Computed values

Ba₄Sn₂As₅ (barium tin arsenide) in P2/m by HISS -> DOS near EF (about ±0.4 eV) 0.365 states/eV per atom
ordered SrMgSi₀.₅Ge₀.₅ in P2₁/m by LDA -> DOS near EF (about ±0.4 eV) 0.182 states/eV per atom
LaPt₂Ge₂ (lanthanum platinum germanide) in I4/mmm, on the lattice of UPt2Ge2 by AM05 -> DOS near EF (about ±0.4 eV) 0.667 states/eV per atom
Ni8CuAu3 in P-6m2, at 1.5 GPa by r2SCAN -> DOS near EF (about ±0.4 eV) 1.161 states/eV per atom, spin polarization ratio near the Fermi energy -68.72 %, largest atomic spin magnetic moment 0.699 Bohr magnetons
VW₃S₇Te in P3m1 by TASK -> DOS near EF (about ±0.4 eV) 0.090 states/eV per atom, spin polarization ratio near the Fermi energy 15.44 %, largest atomic spin magnetic moment 1.270 Bohr magnetons
Hf3Cr2In3 in Immm, no spin by PBEsol -> DOS near EF (about ±0.4 eV) 1.116 states/eV per atom, energy relative to the FM-initialized state 72.69 meV per Cr atom
ordered Zr₀.₅Ti₃.₅AuAg in I4mm, +1.5% biaxial strain in the (001) plane by BEEF-vdW -> DOS near EF (about ±0.4 eV) 0.825 states/eV per atom
Mn-Au-Cu compound MnAu₈Cu₂ in C2/m, +0.75% biaxial strain in the (100) plane by r2SCAN -> DOS near EF (about ±0.4 eV) 0.292 states/eV per atom, spin polarization ratio near the Fermi energy -3.66 %, largest atomic spin magnetic moment 4.373 Bohr magnetons, strain energy per atom 0.644 meV per atom, half-trace of the in-plane stress tensor (compression negative) 0.787 GPa
Pt-Ni-Ag compound Pt₄NiAg in P4/mmm, no spin by PBEsol -> DOS near EF (about ±0.4 eV) 1.279 states/eV per atom, ΔE relative to the ferromagnetic (FM) start 24.68 meV per Ni atom
Y₄AsSb₂Se in P2/m by PBEsol -> DOS near EF (about ±0.4 eV) 0.268 states/eV per atom
Sb3Ga3N5As in P3m1, +1% biaxial strain in the (0001) plane by N12 -> DOS near EF (about ±0.4 eV) 0.239 states/eV per atom
ordered Ba₃ZnGa₀.₅In₁.₅ in Immm by r2SCAN+SOC -> DOS near EF (about ±0.4 eV) 0.723 states/eV per atom
Cr-Au compound CrAu₃ in P6₃/mmc, spins up-down-up-down by r2SCAN -> DOS near EF (about ±0.4 eV) 0.455 states/eV per atom, largest atomic spin magnetic moment 3.586 Bohr magnetons, E − E(FM start) 4.498 meV per Cr atom
Ir₈Li₃CuGe₄ (iridium lithium copper germanide) in I4/mmm by optB88-vdW -> DOS near EF (about ±0.4 eV) 0.319 states/eV per atom
V-Fe-Co-Ga compound VFeCoGa in F-43m by v2-sregTM -> DOS near EF (about ±0.4 eV) 0.629 states/eV per atom, spin polarization ratio near the Fermi energy 75.38 %, largest atomic spin magnetic moment 0.634 Bohr magnetons
SnW₃Se₅Te₃ in P3m1 by r2SCAN+rVV10 -> DOS near EF (about ±0.4 eV) 0.394 states/eV per atom